Calculated properties

[r2SCAN+rVV10] a shorted capacitor of polar (Pca21) Hf0.5Zr0.5O2 (001) between W(110) electrodes, 8 cation planes thick, ordered alloy, bcc W strained to fit the film, abrupt single-domain model, polarization counted from cubic fluorite, with 1/2 F added for each outermost cation at its top interface, polarized away from the top interface, at the interface that the polarization points away from (remark: not checked against measurements): areal density of contacts from the film's Hf to the electrode's W = 11.4 per nm², shortest length of contacts from the film's Hf to the electrode's W = 3.16 Å, mean length of contacts from the film's Hf to the electrode's W = 3.61 Å, areal density of contacts from the film's Zr to the electrode's W = 11.4 per nm², shortest length of contacts from the film's Zr to the electrode's W = 3.22 Å, mean length of contacts from the film's Zr to the electrode's W = 3.57 Å